Computed values

## Mn$_2$TeSe (R$\bar{3}$m, #166), [11$\bar{2}$0], [0001] shear strain component = +4.5%
MACE-MPA-0 (machine-learned potential) results
ΔE vs. the undeformed cell: 4.391 meV atom⁻¹
shear stress σ$_s$: 1.420 GPa

## WMoSe$_4$ (Pmmn, #59), uniaxial strain ∥ [010]: -1%
GFN1-xTB (tight binding) results
ΔE vs. the undeformed cell: 0.460 meV atom⁻¹
longitudinal stress in uniaxial tension (+) or compression (−): -0.794 GPa

## 1T-HfS2 (P-3m1), +1% biaxial strain in the (0001) plane
PET-OMat-S+D3(BJ) (machine-learned potential) results
ΔE vs. the undeformed cell: 2.182 meV atom⁻¹
mean in-plane stress (negative in compression): 1.628 GPa

## Sc$_2$InGaO$_6$ (R3, #146), uniaxial strain ∥ [11$\bar{2}$0]: -1.5%
PBE results
ΔE vs. the undeformed cell: 1.741 meV atom⁻¹
longitudinal stress in uniaxial tension (+) or compression (−): -2.983 GPa

## Na$_6$BiSbO$_8$ (P2, #3), biaxial ε$_∥$ = -1.5%, (100) plane
SevenNet-0 (machine-learned potential) results
ΔE vs. the undeformed cell: 2.369 meV atom⁻¹
mean in-plane stress (negative in compression): -1.966 GPa

## Mg$_3$CdZn$_4$O$_8$ (Pm, #6), biaxial ε$_∥$ = -1.2%, (001) plane
r2SCAN results
ΔE vs. the undeformed cell: 1.894 meV atom⁻¹
mean in-plane stress (negative in compression): -2.084 GPa

## HfZr$_2$NbO$_8$ (P$\bar{4}$m2, #115), biaxial ε$_∥$ = -3%, (110) plane
MACE-MPA-0 (machine-learned potential) results
ΔE vs. the undeformed cell: 28.96 meV atom⁻¹
mean in-plane stress (negative in compression): -14.22 GPa

## Sr2PdO3 (Immm), +2.4% biaxial strain in the (001) plane
PBE results
ΔE vs. the undeformed cell: 10.39 meV atom⁻¹
mean in-plane stress (negative in compression): 4.401 GPa

## Ti$_3$P$_2$S$_3$ (P$\bar{6}$2m, #189), biaxial ε$_∥$ = -1%, (0001) plane
PET-MAD-S 1.6 (machine-learned potential) results
ΔE vs. the undeformed cell: 3.870 meV atom⁻¹
mean in-plane stress (negative in compression): -3.702 GPa

## wurtzite beryllium oxide (P6$_3$mc, #186), biaxial ε$_∥$ = +2.4%, (0001) plane
PBE results
ΔE vs. the undeformed cell: 11.77 meV atom⁻¹
mean in-plane stress (negative in compression): 11.04 GPa

## TiV$_2$WN$_4$ (Pmm2, #25), biaxial ε$_∥$ = -0.8%, (001) plane
GFN1-xTB (tight binding) results
ΔE vs. the undeformed cell: 1.961 meV atom⁻¹
mean in-plane stress (negative in compression): -5.250 GPa

## Zr$_3$CN (R3c, #161), biaxial ε$_∥$ = +2%, (10$\bar{1}$0) plane
PET-OMAD-S (machine-learned potential) results
ΔE vs. the undeformed cell: 11.57 meV atom⁻¹
mean in-plane stress (negative in compression): 6.240 GPa